Crystal & Space group & Case & Theory & Defect formation energy with E_F halfway between the VBM and CBM [eV] \\
\hline
GaLu5S9 & P-1 & substitutional N on the S site, site 2i at 0.48 0.33 0.04, in the growth that favours it most & r²SCAN with HSE06 band edges & 2.12 \\